r2SCAN gives Zn4Mg2Sr (I4/mmm) a reflectance (450 nm) of 75 %, a reflectance (550 nm) of 75 %, a reflectance (633 nm) of 73 % and a reflectance (650 nm) of 73 %.

r2SCAN predicts that CuCaP (P63/mmc) has a reflectance (450 nm) of 49 %, a reflectance (550 nm) of 48 %, a reflectance (633 nm) of 47 % and a reflectance (650 nm) of 45 %.

r2SCAN+rVV10 gives Bi2SnSc6Te3 (C2/m) a reflectance (450 nm) of 39 %, a reflectance (550 nm) of 39 %, a reflectance (633 nm) of 40 % and a reflectance (650 nm) of 40 %.

r2SCAN+U predicts that NiSr4Sb3O12 (Im-3m) has a reflectance (450 nm) of 7 %, a reflectance (550 nm) of 7 %, a reflectance (633 nm) of 8 % and a reflectance (650 nm) of 8 %.

r2SCAN gives CaPd6Sn4 (P-6m2) a reflectance (450 nm) of 52 %, a reflectance (550 nm) of 56 %, a reflectance (633 nm) of 53 % and a reflectance (650 nm) of 52 %.

r2SCAN predicts that Nb10Sn3Ge3 (Fmm2) has a reflectance (450 nm) of 50 %, a reflectance (550 nm) of 53 %, a reflectance (633 nm) of 55 % and a reflectance (650 nm) of 56 %.

r2SCAN predicts that GaIn2Pd4Ca (R-3m) has a reflectance (450 nm) of 42 %, a reflectance (550 nm) of 48 %, a reflectance (633 nm) of 66 % and a reflectance (650 nm) of 69 %.

r2SCAN gives Sr2Ir2CuSi3 (Amm2) a reflectance (450 nm) of 41 %, a reflectance (550 nm) of 49 %, a reflectance (633 nm) of 51 % and a reflectance (650 nm) of 51 %.

r2SCAN gives ZnRh2NiSc4 (R-3m) a reflectance (450 nm) of 32 %, a reflectance (550 nm) of 36 %, a reflectance (633 nm) of 46 % and a reflectance (650 nm) of 50 %.

r2SCAN gives NbHf4C5 (I4/m) a reflectance (450 nm) of 39 %, a reflectance (550 nm) of 41 %, a reflectance (633 nm) of 41 % and a reflectance (650 nm) of 41 %.

r2SCAN predicts that Ag2Zr (P6/mmm) has a reflectance (450 nm) of 62 %, a reflectance (550 nm) of 65 %, a reflectance (633 nm) of 64 % and a reflectance (650 nm) of 64 %.

r2SCAN gives ScRuSb (Pnma) a reflectance (450 nm) of 46 %, a reflectance (550 nm) of 48 %, a reflectance (633 nm) of 49 % and a reflectance (650 nm) of 48 %.

r2SCAN predicts that NdB2C2 (P4/mbm) has a reflectance (450 nm) of 24 %, a reflectance (550 nm) of 24 %, a reflectance (633 nm) of 30 % and a reflectance (650 nm) of 32 %.

r2SCAN predicts that PtLa2Si (Amm2) has a reflectance (450 nm) of 43 %, a reflectance (550 nm) of 50 %, a reflectance (633 nm) of 53 % and a reflectance (650 nm) of 53 %.

r2SCAN predicts that Co3Mn (Pmmn) has a reflectance (450 nm) of 59 %, a reflectance (550 nm) of 61 %, a reflectance (633 nm) of 61 % and a reflectance (650 nm) of 62 %.

r2SCAN gives chromium gallium carbide (Cr2GaC) (P63/mmc) a reflectance (450 nm) of 43 %, a reflectance (550 nm) of 52 %, a reflectance (633 nm) of 52 % and a reflectance (650 nm) of 52 %.

r2SCAN predicts that Zn3Ti2Hf (P-3m1) has a reflectance (450 nm) of 47 %, a reflectance (550 nm) of 54 %, a reflectance (633 nm) of 56 % and a reflectance (650 nm) of 56 %.

r2SCAN predicts that Sn3AlIn2Y2 (Pmmm) has a reflectance (450 nm) of 68 %, a reflectance (550 nm) of 71 %, a reflectance (633 nm) of 71 % and a reflectance (650 nm) of 71 %.

r2SCAN gives Al4Zn3Sr2Ge (P-4m2) a reflectance (450 nm) of 57 %, a reflectance (550 nm) of 55 %, a reflectance (633 nm) of 58 % and a reflectance (650 nm) of 57 %.

r2SCAN predicts that Zn2Ag4MgBa (R-3m) has a reflectance (450 nm) of 55 %, a reflectance (550 nm) of 75 %, a reflectance (633 nm) of 82 % and a reflectance (650 nm) of 83 %.

r2SCAN predicts that Ti2Pd4Cu3 (C2/m) has a reflectance (450 nm) of 56 %, a reflectance (550 nm) of 54 %, a reflectance (633 nm) of 55 % and a reflectance (650 nm) of 56 %.

r2SCAN predicts that Zn2RuMg (P4/mmm) has a reflectance (450 nm) of 41 %, a reflectance (550 nm) of 39 %, a reflectance (633 nm) of 41 % and a reflectance (650 nm) of 43 %.

r2SCAN predicts that In3PtCa3Si2 (P-62m) has a reflectance (450 nm) of 57 %, a reflectance (550 nm) of 54 %, a reflectance (633 nm) of 52 % and a reflectance (650 nm) of 51 %.

r2SCAN predicts that Ir3Mg2Si (R-3m) has a reflectance (450 nm) of 54 %, a reflectance (550 nm) of 56 %, a reflectance (633 nm) of 57 % and a reflectance (650 nm) of 57 %.

r2SCAN gives Ga3La2Ca (P4/mmm) a reflectance (450 nm) of 60 %, a reflectance (550 nm) of 66 %, a reflectance (633 nm) of 65 % and a reflectance (650 nm) of 64 %.

r2SCAN predicts that Zn3IrLa2 (Cm) has a reflectance (450 nm) of 53 %, a reflectance (550 nm) of 51 %, a reflectance (633 nm) of 59 % and a reflectance (650 nm) of 60 %.

r2SCAN predicts that AuSr2Ge (P21/m) has a reflectance (450 nm) of 38 %, a reflectance (550 nm) of 47 %, a reflectance (633 nm) of 55 % and a reflectance (650 nm) of 55 %.

r2SCAN predicts that SnIn2Ca5 (I4/mcm) has a reflectance (450 nm) of 55 %, a reflectance (550 nm) of 57 %, a reflectance (633 nm) of 52 % and a reflectance (650 nm) of 53 %.

r2SCAN gives trisodium nitride (Na3N) (Pnma) a reflectance (450 nm) of 34 %, a reflectance (550 nm) of 29 %, a reflectance (633 nm) of 26 % and a reflectance (650 nm) of 26 %.

r2SCAN gives MoNb2 (I4/mmm) a reflectance (450 nm) of 61 %, a reflectance (550 nm) of 58 %, a reflectance (633 nm) of 60 % and a reflectance (650 nm) of 60 %.

r2SCAN predicts that InAu4Sb (P2/c) has a reflectance (450 nm) of 64 %, a reflectance (550 nm) of 73 %, a reflectance (633 nm) of 74 % and a reflectance (650 nm) of 74 %.

r2SCAN predicts that PdCaGe2 (Immm) has a reflectance (450 nm) of 47 %, a reflectance (550 nm) of 51 %, a reflectance (633 nm) of 56 % and a reflectance (650 nm) of 56 %.